## four-coordinate vacancy next to Al in the HfO₂ layer of a HfO₂ (3 nm)/SiO₂ (1.6 nm) stack with an interface dipole of +0.4 V
r2SCAN (Freysoldt) results
log10 of the threshold drift in mV: -0.224
log10 of the gate leakage in A/cm²: -4.54
log10 of the telegraph noise in µV: 2.59